When Au3Mn2Pd7 (No. 69) is calculated with r2SCAN meta-GGA, the NN Mn–Pd separation is 2.78 Å, the NN Pd–Au separation is 2.78 Å and the nearest-neighbour Pd–Pd distance is 2.80 Å.
When Co3YZn2 (No. 191) is calculated with r2SCAN meta-GGA, the spectral width of the indefinite-permittivity range is 0.00 eV and the average interband ε₂ between 800 and 2500 nm is 38.